Computed values

- SnSi$_4$C$_5$ (space group I$\bar{4}$m2), biaxial ε$_∥$ = -1.5%, (001) plane: PBE0 calculated smallest direct gap 2.894 eV
- IrPtNi$_2$Si$_4$ (space group Pm), -0.5% [001] uniaxial strain: r2SCAN lattice constant a 5.291 Å, lattice constant b 3.489 Å, lattice constant c 5.805 Å, density 9.561 g/cm³, mean distance to the nearest neighbour 2.347 Å, shortest distance from Ir to its first shell of neighbours 2.322 Å
- GeS (germanium monosulfide), isolated sheet: PBE (remark: doubtful: it relaxed to a cell whose proportions differ from the given one's by over 8%) ionization potential 5.08 eV
- HfW$_3$O$_8$ (space group P2/m): LAK (remark: doubtful: it includes the strain energy of another functional's geometry) formation energy -2.39 eV/atom
- AlB$_2$ (aluminum diboride) (space group P6/mmm): PBEsol lattice constant a 2.999 Å, lattice constant c 3.263 Å, density 3.175 g/cm³, mean distance to the nearest neighbour 1.948 Å [observed: a = 3.009, c = 3.262 Å (AlB2 type), density 3.19 g/cm³ (298 K)]
- HfZr3O8 (space group I-42m): PET-OMat-S (machine-learned potential) volume 11.5 Å³/atom
- Mg (magnesium) (space group Fm$\bar{3}$m): RPBE bulk modulus 30 GPa [observed: Mg (P63/mmc): bulk modulus 35.7 GPa]
- LaFeTe$_3$ (space group Pm$\bar{3}$m): PET-OMat-S (machine-learned potential) volume 28.0 Å³/atom